PBEsol run on MnFe2Co4Pt2 (P3m1), +2% biaxial strain in the (0001) plane, other dimensions held finished: D(E) averaged from about 0.2 eV below to about 0.2 eV above EF = 1.136 states/eV per atom, spin polarization around the Fermi energy = -40.93 %, largest atomic spin magnetic moment = 2.810 Bohr magnetons, elastic strain energy = 10.64 meV/atom, mean in-plane stress σ∥ (positive = tensile) = 7.556 GPa
PET-MAD-S 1.6 (machine-learned potential) run on Ni3AgSb2Bi (Cm, #8), uniaxial strain ∥ [001]: +0.75% finished: average volume per atom = 18.3 Å3/atom
PET-OMat-S (machine-learned potential) run on VRuGa (P63/mmc, #194) finished: bulk elastic modulus = 198 GPa
r2SCAN run on Sc3SbIn2F14 (Imm2, #44), under 20 GPa pressure (remark: doubtful) finished: hole effective mass mh* harmonically averaged over directions = 3.587 mₑ